DFT results

Task: estimate the DFT (r2SCAN) result for orthorhombic Ba₂Cu₂S₃O [Fmmm] (remark: doubtful: the cell and its end members may not have kept one structure).
Answer: ΔH_mix relative to BaCuO₂ (P4/mmm) and BaCuS₂ (P4/mmm) 98.03 meV atom⁻¹